DFT results

formula & symmetry & system & method & result \\
\hline
triclinic W$_{2}$Ta$_{2}$S$_{7}$Te & P1, no. 1 & Nb-for-Ta substitution (Nb$_{\mathrm{Ta}}$) (4-fold site), substitution level 1/4 & PBEsol+DMFT & largest paramagnetic-state d-shell local moment at long times 0.139 μ_B; largest instantaneous d-shell magnetic moment 1.701 μ_B \\
orthorhombic In$_{3}$Pd$_{13}$ & Amm2, no. 38 & Ga-for-In substitution (Ga$_{\mathrm{In}}$) (next to 1 In and 11 Pd), substitution level 1/6 & BEEF-vdW & D(E) averaged from about 0.4 eV below to about 0.4 eV above E$_{F}$ 0.812 states/eV per atom \\